Calculated properties

Formula	Case	Theory	Ru–Ge distance to the 4 nearest Ge neighbors [angstrom]	Ru–Ge stretching force constant for the 4 nearest Ge neighbors [eV/Å²]
α-germanium	substitutional Ru, neutral charge state	r2SCAN	2.37	9.8